DFT results

According to r2SCAN, a pair made of C substituting for Ga and C substituting for Ga in wurtzite gallium nitride has a minimum energy found with respect to the nearest pair for charge +2 and defect–defect distance 4.5 Å of 1.14 eV. At the r2SCAN level, a pair made of Ti substituting for Al and O substituting for N in wurtzite aluminum nitride (space group P63mc) shows a minimum energy found with respect to the nearest pair for charge +2 and defect–defect distance 3.08 Å of -0.16 eV, a minimum energy found with respect to the nearest pair for charge +2 and defect–defect distance 3.64 Å of -0.30 eV and a minimum energy found with respect to the nearest pair for charge +2 and defect–defect distance 4.37 Å of -0.36 eV. According to r2SCAN, Ta on Hf's site next to Zr on Hf's site in monoclinic HfO2 (space group P21/c) has a minimum energy found with respect to the nearest pair for charge +1 and defect–defect distance 4.54 Å of 0.01 eV.